Simulation summary

the reaction CH3C(C)CHC(CH3)CH2O* → CH3C(C)CHC(CH3)CHO* + H* on Ru(0001) by rev-vdW-DF2 (remark: this method missed its lab check) => forward barrier E_a,fwd, referenced to the adsorbed reactant 0.64 eV